Simulation summary

compound	space group	case	theory	result
In3GaN4	Cm	temperature: 900, bands: hse06, doping: 19	Boltzmann transport at a constant relaxation time (r2SCAN's bands fitted to HSE06's, with spin-orbit coupling)	Seebeck coefficient with 10¹⁹ electrons per cm³ at 900 K from the bands alone -172 μV/K; conductivity mass with 10¹⁹ electrons per cm³ at 900 K 0.14 mₑ; complexity factor with 10¹⁹ electrons per cm³ at 900 K 0.7; peak power factor with electrons at 900 K for 10 fs 6.1 μW/(cm K²); peak power factor with electrons at 900 K for 10 fs along the best axis 6.5 μW/(cm K²); ratio of the best axis's peak power factor with electrons at 900 K to the worst axis's at that doping 1.1
CaBeO2	P3121	-	r2SCAN	energy of formation -3.1 eV per atom
Ta3W2Os	No. 65	-	r2SCAN	calculated band gap 0.0 eV
K5AuCl4	C2/m	-	rev-vdW-DF2	net moment 0.0 μB per atom